Calculated properties

HexSH adsorbed on α-cristobalite SiO2(101) with 4.9 single silanols per nm², molecularly adsorbed at 0.61 per nm² by HSE06-D3//r²SCAN+rVV10 (remark: the same calculation in r2SCAN+rVV10 missed its lab check) => adsorption energy (negative if bound) -0.90 eV
a free-standing (111) film of 5 cation layers cut from polar orthorhombic (Pca21) ZrO2, polar axis c, with 5 H2O taken up on each face per 46 Å² cell by r²SCAN+rVV10 (remark: this method missed its lab check; includes the effect of the field from its faces' net charge) => energy change from the bare film (per H2O taken up, negative if favorable) -1.157 eV